[DFT (r2SCAN)] Sc4Rh2PtAu (R-3m): free-carrier plasma energy without interband screening = 6.18 eV, lowest-energy plasmon = 12.06 eV, −ε′/ε″ (633 nm) = 0.78, solar absorptivity of the opaque material = 36 %, fraction of daylight transmitted by a 10-nm-thick film = 56 %, width of the hyperbolic region = 0.00 eV
[DFT (r2SCAN)] CaYRh4 (F-43m): free-carrier plasma energy without interband screening = 4.58 eV, lowest-energy plasmon = 9.86 eV, −ε′/ε″ (633 nm) = 0.86, solar absorptivity of the opaque material = 32 %, fraction of daylight transmitted by a 10-nm-thick film = 24 %, mean ε2 over 800–2500 nm (interband only, no Drude term) = 53
[DFT (r2SCAN)] La₂Cu₅Ga (#63): free-carrier plasma energy without interband screening = 3.27 eV, lowest of the three principal unscreened plasma energies = 2.50 eV, lowest-energy plasmon = 12.33 eV, −ε′/ε″ (633 nm) = 0.61, solar absorptivity of the opaque material = 35 %, fraction of daylight transmitted by a 10-nm-thick film = 33 %
[DFT (r2SCAN)] TiNbMo₂ (#225): free-carrier plasma energy without interband screening = 7.75 eV, lowest-energy plasmon = 11.00 eV, −ε′/ε″ (633 nm) = 0.12, solar absorptivity of the opaque material = 32 %, fraction of daylight transmitted by a 10-nm-thick film = 21 %, mean ε2 over 800–2500 nm (interband only, no Drude term) = 38
[DFT (r2SCAN)] Sr3Cu4Ge4 (Immm): free-carrier plasma energy without interband screening = 3.93 eV, lowest of the three principal unscreened plasma energies = 3.29 eV, lowest-energy plasmon = 13.24 eV, −ε′/ε″ (633 nm) = 0.18, solar absorptivity of the opaque material = 47 %, fraction of daylight transmitted by a 10-nm-thick film = 45 %
[DFT (r2SCAN)] β-LiPb (Pm-3m): free-carrier plasma energy without interband screening = 9.57 eV, lowest-energy plasmon = 12.71 eV, −ε′/ε″ (633 nm) = 12, solar absorptivity of the opaque material = 5 %, fraction of daylight transmitted by a 10-nm-thick film = 44 %, mean ε2 over 800–2500 nm (interband only, no Drude term) = 11
[DFT (r2SCAN)] Au2CuGa (Amm2): free-carrier plasma energy without interband screening = 7.61 eV, lowest-energy plasmon = 11.82 eV, −ε′/ε″ (633 nm) = 0.94, solar absorptivity of the opaque material = 27 %, fraction of daylight transmitted by a 10-nm-thick film = 26 %, width of the hyperbolic region = 0.00 eV
[DFT (r2SCAN)] Y2Cu4Ga3Sn (P-4m2): free-carrier plasma energy without interband screening = 5.52 eV, lowest of the three principal unscreened plasma energies = 4.81 eV, lowest-energy plasmon = 13.89 eV, −ε′/ε″ (633 nm) = 0.43, solar absorptivity of the opaque material = 37 %, fraction of daylight transmitted by a 10-nm-thick film = 31 %
[DFT (r2SCAN)] Zr₂Ru (#63): free-carrier plasma energy without interband screening = 4.11 eV, lowest of the three principal unscreened plasma energies = 3.49 eV, lowest-energy plasmon = 13.04 eV, solar absorptivity of the opaque material = 40 %, fraction of daylight transmitted by a 10-nm-thick film = 17 %, width of the hyperbolic region = 0.00 eV
[DFT (r2SCAN)] Hf3Cu2Ge3 (Cmcm): free-carrier plasma energy without interband screening = 3.30 eV, lowest of the three principal unscreened plasma energies = 3.02 eV, lowest-energy plasmon = 18.02 eV, solar absorptivity of the opaque material = 47 %, fraction of daylight transmitted by a 10-nm-thick film = 23 %, width of the hyperbolic region = 0.00 eV
[DFT (r2SCAN)] Ca₃RhN₃ (#63): free-carrier plasma energy without interband screening = 1.24 eV, lowest of the three principal unscreened plasma energies = 0.38 eV, lowest-energy plasmon = 4.61 eV, transparency window width above the plasmon energy = 0.00 eV, solar absorptivity of the opaque material = 73 %, fraction of daylight transmitted by a 10-nm-thick film = 61 %
[DFT (r2SCAN)] Ag3In2Sn2 (C2/m): free-carrier plasma energy without interband screening = 5.84 eV, lowest of the three principal unscreened plasma energies = 5.53 eV, lowest-energy plasmon = 11.51 eV, −ε′/ε″ (633 nm) = 0.92, solar absorptivity of the opaque material = 24 %, fraction of daylight transmitted by a 10-nm-thick film = 19 %